Crystal	Symmetry	Theory	D(E) averaged from about 0.2 eV below to about 0.2 eV above EF [states/eV per atom]	⟨vF⟩ [10⁵ m/s]
ordered Nb₀.₅Ta₀.₅C	R3̄m, no. 166	DFT-PBEsol	0.335	7.540